transfer of the CH3C(CH2)(CH3)N ligand from adsorbed Mo(CH3C(CH2)(CH3)N) to the Mo(110) surface, giving Mo* and CH3C(CH2)(CH3)N*; harmonic transition-state theory on optB88-vdW//rev-vdW-DF2 (remark: the same calculation in rev-vdW-DF2 missed its lab check on barriers; an earlier saddle may be higher); log10(kf/s⁻¹) at 200 °C 10.0; log10(kf/s⁻¹) at 300 °C 10.4; log10(kf/s⁻¹) at 400 °C 10.8; base-10 logarithm of the per-site reverse rate constant in s⁻¹ at 300 °C and unit coverages 8.5
dissociation of adsorbed COOH into adsorbed CO2 and H on Ru(10-11); harmonic transition-state theory on RPBE//rev-vdW-DF2; log10(kf/s⁻¹) at 200 °C 6.9; log10(kf/s⁻¹) at 300 °C 8.0; log10(kf/s⁻¹) at 400 °C 8.9; base-10 logarithm of the per-site reverse rate constant in s⁻¹ at 300 °C and unit coverages 5.6
the reaction BH3* → BH2* + H* on Rh(111); harmonic transition-state theory on r2SCAN+rVV10//rev-vdW-DF2 (remark: the same calculation in rev-vdW-DF2 missed its lab check on barriers; the slab's lower magnetic state isn't used); log10(kf/s⁻¹) at 200 °C 12.8; log10(kf/s⁻¹) at 300 °C 13.0; log10(kf/s⁻¹) at 400 °C 13.1; base-10 logarithm of the per-site reverse rate constant in s⁻¹ at 300 °C and unit coverages 11.1; log10 of the reactive sticking probability at 300 °C 0.0